Calculated properties

Crystal, Case, Method, Remark, ¹¹⁵In quadrupolar coupling constant C_Q [MHz]
InGaZnO4 in the amorphous state, "In atom (bonded to 5 O; 3.41 Å from the defect) at interstitial H (charge +1; as a hydroxyl; nearest metals In at 2.6 Å, In at 2.6 Å, In at 2.8 Å, Ga at 3.3 Å and In at 3.3 Å)", LAK on r2SCAN geometries, "such values missed their lab check, which had only other elements; a learned potential made the glass", -130